First-principles data

According to DFT-r2SCAN, a Li dopant on an Al site (Li_{Al}) in AlCuPt2 in P4/mmm, tetragonal (doped with 25% lithium) has an average DOS within approximately ±0.4 eV of the Fermi level of 0.356 states/eV per atom.
At the DFT-r2SCAN level, AuRuZn2 in P4/mmm, tetragonal shows an average DOS within approximately ±0.4 eV of the Fermi level of 0.377 states/eV per atom.
At the r2SCAN+SOC level, Ba2IrRh3Sn4 in P-4m2, tetragonal shows an average DOS within approximately ±0.4 eV of the Fermi level of 0.595 states/eV per atom.
At the DFT (LDA) level, a Hg dopant on a Ga site (Hg_{Ga}) in Ga2NSc6 in Fm-3m, cubic (substitution level 1/8) shows an average DOS within approximately ±0.4 eV of the Fermi level of 0.833 states/eV per atom.
At the DFT-PBEsol level, a neutral Ir interstitial in Ba4Sr5Ir in I4/mmm (30-atom cell) shows an average DOS within approximately ±0.4 eV of the Fermi level of 1.078 states/eV per atom.
According to DFT-r2SCAN, WC-type ruthenium monoboride has an average DOS within approximately ±0.4 eV of the Fermi level of 0.281 states/eV per atom.
At the HSE03 level, a Mn dopant on a Ru site (Mn_{Ru}) in Pd2RuTa in P4/mmm, tetragonal (substitution level 1/8) shows an average DOS within approximately ±0.4 eV of the Fermi level of 0.398 states/eV per atom, a spin polarization near the Fermi level of -20.17 %, a total spin moment per cell of 5.552 Bohr magnetons and a highest spin magnetic moment among all atomic sites of 4.232 Bohr magnetons.
According to DFT-HSE06, CaPtAl in Pbcm has an average DOS within approximately ±0.4 eV of the Fermi level of 0.376 states/eV per atom.
According to DFT-PBEsol, AlCuMoNi in P4mm, tetragonal has an average DOS within approximately ±0.4 eV of the Fermi level of 0.551 states/eV per atom.
At the rVV10 level, Ti2WMoTe8 in P-6m2 shows an average DOS within approximately ±0.4 eV of the Fermi level of 0.429 states/eV per atom.
According to r2SCAN+D3(BJ), neutral antisite Sb on the vanadium sublattice (Sb_{V}) in Ge2NbSb2V in P4mm, tetragonal (periodic cell with 24 atoms) has an average DOS within approximately ±0.4 eV of the Fermi level of 0.396 states/eV per atom.
At the r2SCAN+SOC level, a Sn dopant on a Si site (Sn_{Si}) in AuSiY in P63/mmc, hexagonal (substitution level 1/8) shows an average DOS within approximately ±0.4 eV of the Fermi level of 0.401 states/eV per atom.
At the DFT-PBEsol level, Li3Si in Immm, orthorhombic shows an average DOS within approximately ±0.4 eV of the Fermi level of 0.333 states/eV per atom.
At the DFT-r2SCAN level, FeH4Rb2 in I4/mmm, tetragonal shows an average DOS within approximately ±0.4 eV of the Fermi level of 0.498 states/eV per atom, a spin polarization near the Fermi level of -96.38 % and a highest spin magnetic moment among all atomic sites of 2.105 Bohr magnetons.
According to DFT-r2SCAN, Cl substituting for Se (site 2 of 2) in La4SbSe3 in Pmmm (1 in 12) has an average DOS within approximately ±0.4 eV of the Fermi level of 0.587 states/eV per atom.
According to r2SCAN+SOC, a neutral Sc vacancy (5-fold site) in Sc8As3PTe3 in R-3m (30-atom cell) (remark: doubtful: the average over energy may be far from the value at the Fermi level itself, and can even change the other way) has an average DOS within approximately ±0.4 eV of the Fermi level of 0.533 states/eV per atom.